DFT results

PBEsol on HSE06 geometries predicts that the vanadium interstitial in zinc-blende GeSi (an ordered alloy, charge 0, spin 1/2, about C3v symmetry, nucleus: Si with 4 Ge at 2.39 to 2.40 Å, 4.6 Å from the atom with the most spin, mean of 6 alike) (remark: the ground state is unsure; the isotropic part lacks core polarization) has a ²⁹Si isotropic hf coupling (A_xx + A_yy + A_zz)/3 of 6.59 MHz and a ²⁹Si anisotropic hyperfine parameter b (with A∥ = a + 2b) of 0.21 MHz.
HSE06 on r2SCAN geometries predicts that an O atom (bonded to 4 In; 3.48 Å from the defect) (the lower in coupling of 2 such) at an O vacancy (charge +2; the missing O was bonded to 3 In; nearest metals In at 2.2 Å, In at 2.3 Å, In at 2.4 Å, In at 3.1 Å and In at 3.2 Å) in amorphous In2O3 (remark: such values missed their lab check; a learned potential made the glass) has a ¹⁷O NMR quadrupolar coupling parameter C_Q of -2.61 MHz.